{"formula": "LiNbO3-type TiZnO₃", "sg": "R3c", "case": "selenium substitutional on titanium (Se_{Ti}), on 1 of 8 sublattice sites", "xc": "r²SCAN", "lattice constant a [Å]": 5.098, "lattice constant c [Å]": 13.98, "mean distance from the doped site to its 3 nearest neighbours [Å]": 1.765, "change in volume per atom [%]": 1.866}
{"formula": "triclinic AlGa₆P₅As₂", "sg": "P1", "xc": "r²SCAN", "lattice constant a [Å]": 3.903, "lattice constant b [Å]": 6.755, "lattice constant c [Å]": 11.69}
{"formula": "monoclinic intermetallic BaAu₁₂", "sg": "C2/m", "case": "indium substitutional on gold (In_{Au}) (site 2 of 3), on 1 of 24 sublattice sites", "xc": "r²SCAN", "lattice constant a [Å]": 11.17, "lattice constant b [Å]": 9.556, "lattice constant c [Å]": 5.688, "mean distance from the doped site to its 14 nearest neighbours [Å]": 3.178, "change in volume per atom [%]": 0.943}
{"formula": "WAlO4", "sg": "Cmmm", "case": "B substituting for O (next to 1 Al and 2 W), 6.25% B", "xc": "r²SCAN", "lattice constant a [Å]": 6.322, "lattice constant b [Å]": 6.733, "lattice constant c [Å]": 2.901, "mean distance from the doped site to its 3 nearest neighbours [Å]": 2.016, "change in volume per atom [%]": 3.986}
{"formula": "tetragonal potassium indium bromide (K₄InBr₅)", "sg": "I4/m", "xc": "r²SCAN", "lattice constant a [Å]": 10.46, "lattice constant c [Å]": 6.610}
{"formula": "orthorhombic ruthenium silicide (Ru₂Si)", "sg": "Pnma", "measured": "density = 9.749 g/cm³ (X-ray)", "xc": "r²SCAN", "lattice constant a [Å]": 5.263, "lattice constant b [Å]": 4.004, "lattice constant c [Å]": 7.395, "density [g/cm³]": 9.814, "mean distance to the nearest neighbour [Å]": 2.442, "shortest distance between two atoms [Å]": 2.439}
{"formula": "NbW3Se5Te3", "sg": "P3m1", "case": "Br substituting for Se (site 3 of 5), 1 in 15", "xc": "r2SCAN+rVV10", "lattice constant a [Å]": 3.402, "lattice constant c [Å]": 27.31, "mean distance from the doped site to its 3 nearest neighbours [Å]": 2.666, "change in volume per atom [%]": 0.254}
{"formula": "orthorhombic Fe₂SrNAs", "sg": "Cmcm", "xc": "PBEsol", "lattice constant a [Å]": 3.860, "lattice constant b [Å]": 10.53, "lattice constant c [Å]": 6.789, "density [g/cm³]": 6.939, "mean distance to the nearest neighbour [Å]": 2.040, "shortest distance between two atoms [Å]": 1.727}
{"formula": "tetragonal intermetallic Y₂Au₂Pb", "sg": "P4₂/mnm", "xc": "r²SCAN", "lattice constant a [Å]": 7.996, "lattice constant c [Å]": 7.477}
{"formula": "trigonal intermetallic Ru₇Ir₅", "sg": "P3m1", "case": "cobalt substitutional on ruthenium (Co_{Ru}) (site 4 of 7), with 4.76% cobalt", "xc": "r²SCAN", "lattice constant a [Å]": 2.713, "lattice constant c [Å]": 25.83, "mean distance from the doped site to its 12 nearest neighbours [Å]": 2.644, "change in volume per atom [%]": -0.580}
{"formula": "triclinic Sn₃Pb₃S₄Se₂", "sg": "P-1", "case": "gallium substitutional on tin (Ga_{Sn}) (next to 3 S and 3 Se), on 1 of 9 sublattice sites", "xc": "r²SCAN", "remark": "doubtful: the cells may differ in a second way, such as a distortion that only some of them made, so their differences needn't come from the stated change", "lattice constant a [Å]": 4.232, "lattice constant b [Å]": 8.459, "lattice constant c [Å]": 9.444, "mean distance from the doped site to its 6 nearest neighbours [Å]": 2.868, "change in volume per atom [%]": 1.172}
{"formula": "Ga2Al3P3Sb2", "sg": "Cm", "case": "Mg substituting for Ga (site 1 of 2), 1 in 6", "xc": "r²SCAN", "lattice constant a [Å]": 13.56, "lattice constant b [Å]": 4.008, "lattice constant c [Å]": 10.02, "mean distance from the doped site to its 4 nearest neighbours [Å]": 2.575, "change in volume per atom [%]": 0.873}
{"formula": "rhombohedral bismuth rhodium fluoride (BiRhF₆)", "sg": "R-3", "case": "ruthenium substitutional on rhodium (Ru_{Rh}), on 1 of 4 sublattice sites", "xc": "r²SCAN", "lattice constant a [Å]": 5.251, "lattice constant c [Å]": 14.91, "mean distance from the doped site to its 6 nearest neighbours [Å]": 1.996, "change in volume per atom [%]": 0.509}
{"formula": "tetragonal intermetallic Y₂PdAg", "sg": "P4/mmm", "xc": "r²SCAN", "lattice constant a [Å]": 3.548, "lattice constant c [Å]": 7.186}
{"formula": "CoAl5", "sg": "P-3m1", "case": "Ga substituting for Al (site 2 of 3), 1 in 20", "xc": "PBEsol", "lattice constant a [Å]": 2.795, "lattice constant c [Å]": 13.09, "mean distance from the doped site to its 3 nearest neighbours [Å]": 2.443, "change in volume per atom [%]": 0.085}
{"formula": "cubic intermetallic Cu₄Al", "sg": "P2₁3", "case": "lead substitutional on aluminum (Pb_{Al}), with 25% lead", "xc": "r²SCAN", "lattice constant a [Å]": 6.357, "mean distance from the doped site to its 12 nearest neighbours [Å]": 2.700, "change in volume per atom [%]": 5.344}